Calculations on the 180° DW on (100) in o-HfO₂ (Pca21) (with the tetragonal pattern reversed and the polar layers in register, at +1% biaxial strain across the polar axis) with r2SCAN+rVV10 yield an average hafnium bond length within a domain of 2.153 Å, an average hafnium bond length at the domain wall of 2.163 Å and an average Hf bond length at the saddle point of domain-wall motion of 2.153 Å.
With r2SCAN+rVV10, we obtain for the 180° DW on (010) in o-Hf₀.₅Zr₀.₅O₂ (Pca21) (with the tetragonal pattern reversed and the polar layers in register, which is locally Pbca, cations ordered in planes that alternate along c, at +1% biaxial strain across the polar axis) an average hafnium bond length within a domain of 2.154 Å, an average zirconium bond length within a domain of 2.169 Å, an average hafnium bond length at the domain wall of 2.151 Å, an average zirconium bond length at the domain wall of 2.167 Å, an average Hf bond length at the saddle point of domain-wall motion of 2.198 Å and an average Zr bond length at the saddle point of domain-wall motion of 2.207 Å.